Calculations on Sr₃RhN₃ [P6₃/m, no. 176] with v2-sregTM yield an electronic DOS in a window of about ±0.4 eV centered on the Fermi energy of 0.617 states/eV per atom.